DFT results

KSbF6 in R-3 by HSE06 -> calculated VBM–CBM gap 7.7 eV
Zr2S in P63/mmc by HSE12 -> calculated VBM–CBM gap 0.0 eV
Zr4GeC2S in P-6m2 by LDA -> calculated VBM–CBM gap 0.0 eV
SiCl4 in I-43m by PBEsol -> calculated VBM–CBM gap 5.7 eV